DFT results

Cs₄PrDy₂BiSeS₇ (Cm) by Meep, on r2SCAN with the gap of HSE06 → wire-grid transmittance at 193 nm 28 %